Computed values

transition-state theory on r²SCAN+rVV10 predicts that the reaction O-[C2H6ClSi]* + Hf(NMe2)4 → O-Hf(NMe2)3* + [C2H6ClSi]NMe2 (Hf(NMe2)4 = tetrakis(dimethylamido)hafnium) at a full inhibitor layer of dichlorodimethylsilane (bound by SiMe2Cl2 + H* → SiC2H6Cl* + HCl; 2.8 per nm²), less one molecule per cell, on amorphous SiO<sub>2</sub> with 4.1 OH per 100 Å² of surface (1.45 nm² surface unit cell, gas-phase pressure of 10 Pa) (remark: not checked against measurements; from a constrained structure, not a true saddle; one patch of a glass that a learned potential made; the slab has a lower form; the true top may be higher; with estimated vibrations) has a log10 of the pre-exponential factor for the reaction from the adsorbed state in s⁻¹ at 250 °C of 9.9 and a log k (base 10, k in s⁻¹) for the surface reaction from the adsorbed state at 250 °C of 2.6.

HSE06 ΔSCF on r²SCAN+rVV10 geometries gives a surface N atom (bonded to 2 H and Si, and to Al of the adsorbate; donating an H bond to N; level with the adsorbate-free surface's top heavy atom) beside intact adsorbed AlMe2(OiPr) on NH<sub>2</sub>/NH-terminated β-Si<sub>3</sub>N<sub>4</sub>(0001) with 6.0 NH<sub>2</sub> nm⁻² and 6.0 NH nm⁻² (adsorbed at a surface density of 0.67 × 10¹⁴ per cm²) (remark: its lab check passed, but had no case like this) an E<sub>B</sub>(N 1s) (adsorbate-free surface E<sub>vac</sub> = 0, calibrated to one experimental line) of 402.93 eV and a N 1s binding energy shift relative to the substrate peak of 2.49 eV.

DFT-r2SCAN predicts that the 11 O atoms (those within 4 Å of the defect) at an O vacancy (charge +2; the missing O was bonded to 1 In, 1 Ga and 1 Zn; nearest metals Zn at 2.0 Å, Ga at 2.3 Å, In at 2.5 Å, Ga at 3.1 Å and Ga at 3.3 Å) in InGaZnO<sub>4</sub> in the amorphous state (remark: not checked against measurements; a learned potential made the glass; without the cell's charged background, about 0.2 eV higher per unit of positive charge) has a mean O 1s ΔBE (initial state, same atoms, defective minus defect-free) of 0.41 eV.

RPBE//rev-vdW-DF2 predicts that the reaction Ru(dmpd)* + O* → Ru(CH3C(CH)CHC(CH2)CH3)* + OH* on Ru(0001) (dmpd: 2,4-dimethylpentadienyl) (remark: this method puts whole depositions too far uphill) has a ΔE<sub>rxn</sub> (species adsorbed separately) of 0.48 eV.

optB88-vdW//r²SCAN+rVV10 gives bis(cyclopentadienyl)ruthenium adsorbed on a full inhibitor layer of trimethoxy(propyl)silane (bound by Si(nPr)(OMe)3 → SiC5H13O2* + CH3O*; 1.7 per nm²), less one molecule per cell, on clean (100)-oriented TiN surface (1.78 nm² periodic slab model) (remark: not checked against measurements) an energy of molecular adsorption, with negative values meaning bound of -1.03 eV.

PBEsol on HSE06 geometries predicts that the Ga–Fe complex (Ga<sub>Si</sub>–Fe<sub>i</sub>) in Si-I (charge +1, spin 2, about Cs symmetry, nucleus: Si with 4 Si at 2.35 to 2.42 Å and 1 Fe at 2.46 Å, 2.46 Å from the atom with the most spin, mean of 2 alike) has an atomic spin population (Voronoi partitioning) of 0.072 electrons.

r²SCAN+rVV10 gives TiCl4 adsorbed on fluorinated bixbyite In2O3(111), with 10.1 F per nm² (coverage 0.56 per nm², reacted: TiFCl4 (with F from the surface, on In and O)) (remark: not checked against measurements; one of several forms of this termination; other products may be lower) an energy change on reactive adsorption of the gas-phase molecule (negative if exothermic) of -1.98 eV.

optB88-vdW//r²SCAN+rVV10 predicts that the reaction Ru(cymene)(chd) → Ru(cymene)* + chd (Ru(cymene)(chd) = (1,3-cyclohexadiene)(p-cymene)ruthenium) on AlN(0001), with NH2 on three in four of the top Al atoms and NH3 on the rest (1.00 nm² cell) (remark: not checked against measurements; crowded by its periodic images; the polar slab has an unscreened field) has a reaction energy from the separated reactants to the separated products of 1.67 eV.

PBE0-D3(BJ)//ωB97X-D3(BJ) gives the gas-phase ion-pair formation e⁻ + ZnMeCl → ZnCl⁻ + CH3⁺ + e⁻ (remark: not checked against measurements) a thermochemical reaction threshold ΔE(0 K) of 11.03 eV.

r²SCAN ΔSCF predicts that the Zr–H complex (Zr<sub>Hf</sub>–H<sub>i</sub>) in baddeleyite-type HfO<sub>2</sub> (charge +1, atom: Hf with 7 O at 2.07 to 2.18 Å and 1 H at 2.35 Å, 2.4 Å from the defect) (remark: such values missed their lab check, which had only other elements; the frozen core may make Hf's shifts 10 to 20% too large) has a Hf 4f core-level shift (CLS) referenced to the ideal bulk crystal of 0.36 eV, an initial-state Hf 4f binding-energy shift with respect to the pristine crystal of 0.36 eV and a core-hole screening component of the hafnium 4f XPS chemical shift vs. the defect-free crystal of 0.00 eV.

DFT-HSE06 gives an Al atom occupying a Hf lattice site (AlHf) in HfZrO<sub>4</sub> (space group P2<sub>1</sub>) (ordered phase of the alloy) (remark: the host's gap may be too narrow; not checked against measurements) a transition level (+/-) above E<sub>v</sub> of 1.34 eV and a transition level (+/-) below E<sub>c</sub> of 4.41 eV.

ωB97X-D3(BJ) predicts that the formation of NiH(OH)Cl<sub>2</sub> from NiCl<sub>2</sub> and H<sub>2</sub>O by gas-phase oxidative addition has a first reactant's Hirshfeld charge on nickel of 0.41 e, a second reactant's reacting O–H bond length of 0.96 Å, a MBO(O–H) for the reacting bond in the second reactant of 1.00 and a charge on the oxygen centre in the second reactant by Hirshfeld partitioning of -0.33 e.

rev-vdW-DF2 predicts that CH<sub>3</sub>C(N)NCO adsorbed on the Cu(111) surface (remark: this method missed its lab check) has a formation energy ΔE<sub>f</sub> with respect to gaseous CH<sub>4</sub>, NH<sub>3</sub>, H<sub>2</sub>O and H<sub>2</sub> of 5.23 eV.

rev-vdW-DF2 gives an ordered monolayer of the sulfonic acid C12H26O3S (R-SO3H → RSO3* + ½ H2, R = dodecyl) on pristine Co(0001) (areal density 3.17 nm⁻², 1-molecule supercell) (remark: this kind of calculation missed its lab check) a monolayer thickness d between the uppermost atoms of the uncoated substrate and of the molecules, neglecting H of 12.2 Å.

ωB97M-V//ωB97X-D3(BJ) gives the gas-phase dissociation Ru(CO)4(thf)⁻ (in loosely held pieces) → Ru(CO)3(thf)⁻ + CO (thf: tetrahydrofuran) (remark: not checked against measurements) a 0 K dissociation energy of 1.75 eV.

transition-state theory on r²SCAN+rVV10 predicts that the reaction Ru(tmm)(CO)3 → Ru(tmm)(CO)2* + CO (Ru(tmm)(CO)3 = tricarbonyl(trimethylenemethane)ruthenium) at a full inhibitor layer of butylphosphonic acid (bound by BuPO3H2 + OH* → PC4H10O3* + H2O; 1.4 per nm²), less one molecule per cell, on amorphous WO3 with 4.1 OH per nm² (a model of tungsten's native oxide) (1.46 nm² cell, gas at 10 Pa) (remark: not checked against measurements; an unconfirmed saddle; one patch of a glass that a learned potential made; with estimated vibrations) has a log10 of the pre-exponential factor for the reaction from the adsorbed state in s⁻¹ at 250 °C of 13.0 and a log k (base 10, k in s⁻¹) for the surface reaction from the adsorbed state at 250 °C of -2.1.

HSE06 on r²SCAN geometries (VASP) gives an interstitial H atom at the (4,4) 4SSF on (0001) in SiC (space group P6<sub>3</sub>mc) (4H polytype, Zhdanov stacking sequence running towards the silicon face, in the +1 charge state) (remark: not checked against measurements; a relaxation didn't converge; uncertain by about 0.01 eV from the potential step across the fault) a ΔE<sub>seg</sub> (most stable site in or adjacent to the polar fault vs. the side where the guest is lower in energy, < 0 if bound) of 0.074 eV.

DFT-HSE06 gives Fe on Al's site in α-Al2O3 (space group R-3c) (net spin 4 μB at charge -1 and 3 μB at charge -2) (remark: such barriers missed their lab check, and real ones can be far lower) a classical electron capture barrier at charge -1 from the configuration coordinate diagram of 0.07 eV and a nonradiative electron capture barrier in the Marcus approximation, charge state -1 before capture of 0.07 eV.

r²SCAN+rVV10 predicts that an α-PbO<sub>2</sub>-type TiO<sub>2</sub> supercell of 8 formula units with 1 Ti replaced by Sc and another 1 by Sb (energetically preferred among sampled configurations, mechanically free, C2 structure) (remark: not checked against measurements; the α-PbO2-type cell's phonons weren't tested) has a shortest cell length of 4.587 Å, a middle lattice parameter of 4.958 Å, a largest lattice constant of 5.552 Å, a volume per f.u. of 31.57 Å^3 and a maximum ionic displacement relative to the ideal sites of 0.16 Å.

ωB97M-V//ωB97X-D3(BJ) predicts that gaseous ScCl2(OiPr) (name: dichloro(isopropoxo)scandium) has an O(2p) character of the hole left by vertical ionisation of 54 %, a C(2p) character of the hole left by vertical ionisation of 16 %, a Cl(3p) character of the hole left by vertical ionisation of 14 %, a H(1s) character of the hole left by vertical ionisation of 12 % and a root-mean-square (RMS) radius of the orbital from which the electron is removed in vertical ionization of 2.0 Å.

DFT-r2SCAN predicts that a near-interface N dangling bond back-bonded to two Ga and one Al for Si<sub>3</sub>N<sub>4</sub> on polar Al<sub>0.25</sub>Ga<sub>0.75</sub>N faces (0.8 Å into the Al0.25Ga0.75N from interface 2, the N face, (000-1), of Al0.25Ga0.75N against Si3N4, total charge 0, reaction: N• + H2 → N-H + H) (remark: one path at one site in one model; the released atom ends up bonded, not free; more than one step, with one saddle converged; not checked against measurements) has a TS energy referenced to the separated reactants, neutral dangling bond and gas-phase H<sub>2</sub> of 0.46 eV.

HSE06 (relaxed in HSE06) predicts that interstitial hydrogen in amorphous gallium zinc oxide (Ga:Zn = 2:1) (model 5 (168 atoms/cell), Fermi level at E<sub>C</sub>, reservoir ½H<sub>2</sub>) (remark: a learned potential made the glass; not checked against measurements; includes a lasting rearrangement of the glass) has a formation energy E<sub>f</sub> at the most favorable site for OH with two neighboring trapped electrons at charge -1 of -0.62 eV.

ωB97M-V/SMD//B3LYP-D4 gives the aqueous cleavage of the Si-Si bond of SiH3-SiH3 (a cluster model of silicon) by water (neat H₂O, direct path not via an adduct, 3 added explicit H₂O) (remark: this method missed its lab check; the change with temperature is unreliable) a Gibbs free energy of activation ΔG‡ at 80 °C for the greatest climb from the reactants or any previously reached minimum of 139.9 kJ/mol, a log10 of the Eyring rate constant per bond (s⁻¹) in pure water at 80 °C of -7.8, a Gibbs free energy of activation ΔG‡ at 160 °C for the greatest climb from the reactants or any previously reached minimum of 151.5 kJ/mol and a log10 of the Eyring rate constant per bond (s⁻¹) in pure water at 160 °C of -5.3.